| Compound | Symmetry | Theory | Formation energy from the elements [eV per atom] |
|---|---|---|---|
| Ta7AuSr12O32 | P1 | HSE06 | -2.82 |
| GaNi3Sb | P-6m2 | r2SCAN | -0.30 |
| WBi2Li4O10 | Pc | r2SCAN+U | -1.76 |
| Na4CaOs3O12 | P3 | r2SCAN | -1.63 |